Simulation summary

Q: What does r2SCAN+rVV10 give for P42/nmc tetragonal Hf0.5Zr0.5O2:(Y,Cl), Y on 6.25% of cation sites, Cl on 3.12% of anion sites (stress-free, one quasi-random Hf15Zr15Y2O62Cl2 cell) (remark: the tetragonal cell is distorted, and is tetragonal only on average)?
A: The mean net Bader charge of Y is 2.25 e, the mean net Bader charge of Hf is 2.72 e, the mean net Bader charge of Zr is 2.68 e, the mean net Bader charge of O is -1.36 e and the mean net Bader charge of Cl is -0.70 e.

Q: What does r2SCAN+rVV10 give for monoclinic P21/c HfO2 with 12.5% cation-site Y doping and 3.12% of O sites vacant for charge compensation (clamped to the polar phase's (001) plane at -2% biaxial strain, in its own lowest orientation, one quasi-random Hf28Y4O62 cell)?
A: The mean net Bader charge of Y is 2.23 e, the mean net Bader charge of Hf is 2.71 e and the mean net Bader charge of O is -1.37 e.

Task: estimate the r2SCAN+rVV10 result for polar orthorhombic (Pca21) ZrO2 with Y on 12.5% of the cation sites and compensating vacancies on 3.12% of the O sites (clamped to the polar phase's (001) plane at -2% biaxial strain, in its own lowest orientation, one quasi-random Zr28Y4O62 cell).
Answer: mean net Bader charge of Y 2.25 e, mean net Bader charge of Zr 2.67 e and mean net Bader charge of O -1.35 e